Simulation summary

| Formula | Space group | Case | Functional | Result |
|---|---|---|---|---|
| Hf1 O4 Ti1 | I4$_{1}$md, #109 | +3.6% [001] uniaxial strain, lateral dimensions fixed | rev-vdW-DF2 | energy relative to the unstrained structure 20.36 meV atom⁻¹; σ (uniaxial, tension positive) 15.56 GPa |
| Ba6 S2 Se3 Te1 | C2/m, #12 | -3% equibiaxial strain in (001), other strain components zero | r2SCAN meta-GGA | energy relative to the unstrained structure 21.41 meV atom⁻¹; avg. in-plane stress (+ = tension) -3.364 GPa |
| Bi1 In4 Sb3 | P$\bar{4}$3m, #215 | +1.6% strain applied along the [001] axis | optB88-vdW | energy relative to the unstrained structure 0.775 meV atom⁻¹; σ (uniaxial, tension positive) 0.450 GPa |
| AlB2-type ZrB$_{2}$ | P6/mmm, #191 | applied [0001]–[1$\bar{1}$00] shear of +4.5% | PET-MAD-S 1.6 (machine-learned potential) | energy relative to the unstrained structure 13.92 meV atom⁻¹; τ 10.01 GPa |